First-principles data

| Compound | Symmetry | Theory | avg. intralayer electron eff. mass [m0] |
|---|---|---|---|
| InGaS3 | R3m | r²SCAN+rVV10 | 0.18 |